An N atom (bonded to H and 2 C, and to Si of the surface) of intact adsorbed HNMe2 on bare (10$\bar{1}$0)-oriented β-Si$_{3}$N$_{4}$ surface (adsorption density 0.76 nm⁻²) was studied in PBEsol ΔSCF on r²SCAN+rVV10 geometries (remark: its lab check passed, but had no case like this; a bond of the surface opens), where its BE(N 1s) relative to E$_{vac}$ of the surface prior to adsorption (single-line experimental calibration) equals 408.06 eV and its nitrogen 1s core-electron binding energy shift (ΔCEBE) from the same level in the substrate equals 4.40 eV.